Simulation summary

Mn2NbTa in P4/mmm, in the HfNbMn2 lattice by DFT-PBEsol (remark: doubtful) → ⟨vF⟩ 4.404 10⁵ m/s
CaBa in Fd-3m, in the BaSr lattice by r2SCAN+SOC (remark: doubtful) → ⟨vF⟩ 2.383 10⁵ m/s